amorphous SiO2 with 4.1 OH per nm², C atom (in C2H4O; bonded to 3 H and C) of reacted MeCHO (inserted into a surface Si-O bond), coverage 0.69 per nm² / r2SCAN on r2SCAN+rVV10 geometries (remark: one small patch, and a learned potential made the glass; the surface is metastable, as it has a lower form; other products may be lower) / net Bader charge of the carbon atom in the ground state: 0.09 e / QTAIM charge of C in the presence of the core hole, including the hole's charge: -1.07 e / core-hole-induced increase in the adsorbate's Bader electron count (overestimates CT): 0.16